Calculations on ordered Ge$_{0.375}$Si$_{0.625}$ [Amm2] (uniaxial strain ∥ [010]: -1.6%) with GFN1-xTB (tight binding) (remark: doubtful: the gap is so narrow that the bands may be crossed or inverted) yield a theoretical band gap of 0.12 eV.

Calculations on HfO$_2$ [P4$_2$/nmc] (-2% biaxial strain parallel to (110)) with PBEsol yield a cell parameter a of 3.531 Å, a length of lattice vector c of 5.028 Å, a D$_{calc}$ of 11.15 g cm⁻³, a mean nearest-neighbour (NN) spacing of 2.058 Å, a shortest bond length from Hf to its first coordination sphere of 2.058 Å and a distance from hafnium to the furthest atom in its first coordination sphere of 2.058 Å. As measured, unstrained HfO2 (tetragonal, P42/nmc) has a density of 10.01 g/cm³ (high-temperature phase).

Calculations on CInScV [P$\bar{6}$m2] with PBEsol yield a D$_{calc}$ of 6.152 g cm⁻³, a mean nearest-neighbour (NN) spacing of 2.334 Å, a cell parameter a of 3.113 Å, a length of lattice vector c of 14.32 Å and a mean distance between the vanadium site and the 3 closest atoms of 2.051 Å.

With r²SCAN+rVV10, we obtain for AgO$_3$Ta [R$\bar{3}$c] (uniaxial strain ∥ [1$\bar{1}$00]: +4.5%) an electron effective mass of 0.47 m_0.

Calculations on a 2D sheet of BiSb$_3$Se$_6$ with revPBE yield an E$_{vac}$ − E$_{VBM}$ of 5.31 eV.

Calculations on TaW5Mo2 [Pm] (+1% biaxial strain in the (010) plane) with MACE-MPA-0 (machine-learned potential) yield a V/N of 16.4 Å³/atom.

Calculations on AlAs$_3$In$_2$ [P3m1] with PBE (remark: doubtful) yield a stiffness matrix element C44 of 25.01 GPa, a Poisson's ratio from the Hill-averaged bulk and shear moduli of 0.271, an empirically predicted hardness H$_V$ of 4.110 GPa, a speed of sound (longitudinal, polycrystalline) of 4.225 km/s, a polycrystalline transverse sound velocity of 2.370 km/s and a Debye characteristic temperature from elastic data of 260.2 K.

Calculations on Co2Si [P63/mmc] (at 8 GPa) with PBEsol yield a cell parameter a of 3.813 Å, a length of lattice vector c of 4.771 Å, a D$_{calc}$ of 8.069 g cm⁻³, a mean nearest-neighbour (NN) spacing of 2.263 Å, a shortest bond length from Co to its first coordination sphere of 2.201 Å and a distance from cobalt to the furthest atom in its first coordination sphere of 2.504 Å. Experiment gives Co2Si (Pnma) at ambient pressure a density of 7.28 g/cm³ (273 K).